compound & symmetry & functional & result \\
\hline
rhombohedral NaCd4As3 & R-3m & r2SCAN & calculated density 5.89 g/cm^3; energy above the convex hull of competing phases -9 meV per atom; atomization energy per atom 2.06 eV atom⁻¹; DOS at the Fermi level 0.00 per eV per atom \\
orthorhombic CsRbBr5Cl & Pmn2_1 & r2SCAN+rVV10 & calculated density 3.89 g/cm^3; energy above the convex hull of competing phases 5 meV per atom; atomization energy per atom 2.43 eV atom⁻¹ \\